1. clean α-Al$_2$O$_3$(0001), Si atom (in C2H6ClSi; bonded to 2 C and Cl, and to O of the surface) of reacted SiMe2Cl2 (split into C2H6ClSi (on O) and Cl (on Al)), adsorbed at a surface density of 0.73 × 10¹⁴ per cm²: r2SCAN+rVV10 (remark: other products may be lower) shortest bond length Si-C 1.83 Å, longest bond length Si-C 1.88 Å, bond length Si-Cl 2.09 Å, bond length Si-O (to the surface) 1.69 Å, height above the adsorbate-free surface's top heavy atom 1.8 Å